First-principles data

We ran r²SCAN on hexagonal Pd$_{2}$Ge (P-62m) and found that its lowest optical phonon frequency at Γ (imaginary shown as negative) is 55.34 cm^-1.